crystal & symmetry & case & method & lattice parameter a [Å] & unit-cell parameter c [Å] & mean dopant–neighbour distance over the 6 closest atoms [Å] & relative variation of the volume per atom [%] \\
\hline
Mo₂S₃Te & P3m1 & niobium replacing molybdenum (Nb_Mo) (next to 6 S), 1 in every 8 substituted & r²SCAN+D3(BJ) & 3.282 & 12.58 & 2.456 & 0.325 \\